Calculated properties

| formula | symmetry | system | method | remark | result |
|---|---|---|---|---|---|
| tetragonal CuIn3P2S2 | P-4m2, no. 115 | - | r2SCAN | doubtful | lowest q = 0 optical phonon frequency ν_opt (minus sign if imaginary) 55.06 1/cm |
| tetragonal Cd2InKSe4 | I-42m, no. 121 | - | HSE06 | doubtful: it relaxed to a cell whose proportions differ from the given one's by over 8% | lowest q = 0 optical phonon frequency ν_opt (minus sign if imaginary) 41.13 1/cm |
| orthorhombic Al2Ti | Cmmm, no. 65 | -3% equibiaxial strain in (100) | PET-MAD-S 1.6 (machine-learned potential) | - | lowest q = 0 optical phonon frequency ν_opt (minus sign if imaginary) 214.3 1/cm |
| hexagonal BrF2Na | P6_3/mmc, no. 194 | [0001] axis strained uniaxially by -0.5% | r2SCAN | - | lowest q = 0 optical phonon frequency ν_opt (minus sign if imaginary) -43.62 1/cm; ⟨ε_∞⟩ 2.363; orientationally averaged refractive index in the long-wavelength limit 1.537 |
| orthorhombic BaHgSb2Sr | Cmc2_1, no. 36 | - | PBEsol | - | lowest q = 0 optical phonon frequency ν_opt (minus sign if imaginary) 36.08 1/cm |
| In2Ga2AlAs5 | Imm2 | - | PET-OMAD-S+D3(BJ) (machine-learned potential) | - | lowest q = 0 optical phonon frequency ν_opt (minus sign if imaginary) 39.09 1/cm; average κ_L at 300 K 10.56 W/mK; average lattice thermal conductivity of the isotopically pure crystal at 300 K 10.60 W/mK |
| monoclinic As2Ga4NP | Pm, no. 6 | - | PBEsol | - | lowest q = 0 optical phonon frequency ν_opt (minus sign if imaginary) 62.71 1/cm |
| CrMn2Pd | Fm-3m | - | MACE-MPA-0 (machine-learned potential) | - | lowest q = 0 optical phonon frequency ν_opt (minus sign if imaginary) 166.2 1/cm |
| In5NP3As | Imm2 | -3% uniaxial strain along [100], other dimensions held | r2SCAN | - | lowest q = 0 optical phonon frequency ν_opt (minus sign if imaginary) 43.59 1/cm |
| Ba2Au3Ga | Pmm2 | - | r2SCAN | - | lowest q = 0 optical phonon frequency ν_opt (minus sign if imaginary) 48.07 1/cm |
| tetragonal Br2Cl4HfNa2 | I4/m, no. 87 | - | r2SCAN | - | lowest q = 0 optical phonon frequency ν_opt (minus sign if imaginary) -49.99 1/cm; ⟨ε_∞⟩ 2.862; orientationally averaged refractive index in the long-wavelength limit 1.692; Δn (n_e − n_o) 0.073 |
| monoclinic HfN2Ti2Zr | Pm, no. 6 | - | PET-MAD-S 1.6 (machine-learned potential) | - | lowest q = 0 optical phonon frequency ν_opt (minus sign if imaginary) 97.61 1/cm |
| trigonal As2SSc3 | P-3m1, no. 164 | +2.4% equibiaxial strain in (0001) | LDA | - | lowest q = 0 optical phonon frequency ν_opt (minus sign if imaginary) 124.0 1/cm |
| CsClF6 | R-3m | - | HSE06 | - | lowest q = 0 optical phonon frequency ν_opt (minus sign if imaginary) 32.65 1/cm |
| trigonal BaGe2 (barium digermanide) | P-3m1, no. 164 | - | SevenNet-0 (machine-learned potential) | - | lowest q = 0 optical phonon frequency ν_opt (minus sign if imaginary) 60.50 1/cm |
| tetragonal CdK2O4Zr | I-4, no. 82 | - | MACE-MPA-0 (machine-learned potential) | doubtful: it relaxed to a cell whose proportions differ from the given one's by over 8% | lowest q = 0 optical phonon frequency ν_opt (minus sign if imaginary) 75.60 1/cm |
| Sc2SeTe | P63/mmc | - | PBEsol | - | lowest q = 0 optical phonon frequency ν_opt (minus sign if imaginary) 77.97 1/cm; phonon-limited in-plane resistivity ρ_ab at 300 K 50.22 micro-ohm cm; c-axis electron-phonon resistivity at 300 K 27.67 micro-ohm cm; electron-phonon coupling parameter 0.347; mean free path l_e of conduction electrons at 300 K 5.449 nm |
| PbSnTe2 | Pmmn | - | r2SCAN | - | lowest q = 0 optical phonon frequency ν_opt (minus sign if imaginary) -43.37 1/cm |
| tetragonal Cl2MnO2Sr2 | I4/mmm, no. 139 | +1.6% strain along the [001] axis, no transverse cell relaxation | PBEsol | - | lowest q = 0 optical phonon frequency ν_opt (minus sign if imaginary) 83.87 1/cm |
| VCoSi | F-43m | +1.6% biaxial strain in the (001) plane | PET-OMat-S (machine-learned potential) | - | lowest q = 0 optical phonon frequency ν_opt (minus sign if imaginary) 278.9 1/cm; average κ_L at 300 K 40.48 W/mK; lattice thermal conductivity κ_⊥ (normal to c) at 300 K 39.65 W/mK; lattice thermal conductivity in the c direction at 300 K 42.13 W/mK; average lattice thermal conductivity of the isotopically pure crystal at 300 K 40.94 W/mK |
| rhombohedral AsBaBrSr | R3m, no. 160 | - | vdW-DF | - | lowest q = 0 optical phonon frequency ν_opt (minus sign if imaginary) 54.14 1/cm |
| CaClI | C2/m | at 0.5 GPa | PBEsol+D3 | - | lowest q = 0 optical phonon frequency ν_opt (minus sign if imaginary) 39.63 1/cm |
| rhombohedral Al3As5BGa | R3m, no. 160 | - | r2SCAN | - | lowest q = 0 optical phonon frequency ν_opt (minus sign if imaginary) 52.03 1/cm |
| cubic double perovskite strontium aluminum niobate | - | - | PBEsol | - | lowest q = 0 optical phonon frequency ν_opt (minus sign if imaginary) -47.95 1/cm |